Compound, Case, Functional, Remark, "Hf 4f7/2 binding energy (referenced to the vacuum level of the adsorbate-free surface, calibrated to one measured line) [eV]"
amorphous HfO2 with 6.7 OH per nm², "surface Hf atom (bonded to 6 O, and to I of the adsorbate; 3.1 Å below the adsorbate-free surface's top heavy atom) beside intact adsorbed TiI4, coverage 0.84 per nm²", HSE06 ΔSCF on r2SCAN+rVV10 geometries, "its lab check passed, but had no case like this; one small patch, and a learned potential made the glass; its calibration, in a metal, may not carry over; less sure for a transition metal in a compound", 20.89